Calculated properties

Calculations on tetragonal copper zinc aluminum telluride (CuZn2AlTe4) (I-42m) with AMSET without the carriers' screening of phonons (r²SCAN's bands fitted to HSE06's, with spin-orbit coupling) yield a share of polar phonons in the pure crystal's scattering of holes at 900 K of 94 %, a ratio of the best axis's peak power factor with holes at 900 K by AMSET to the worst axis's at that doping of 1.0, a peak power factor with holes at 900 K by AMSET along the best axis of 21.5 μW/(cm K²), a conductivity with 10¹⁹ holes per cm³ at 900 K by AMSET of 35 S/cm and a mobility with 10¹⁹ holes per cm³ at 900 K by AMSET of 22 cm²/(V s).

Calculations on Pb2Y2O7 (Fd-3m) with r2SCAN meta-GGA yield a calculated band gap of 1.50 eV.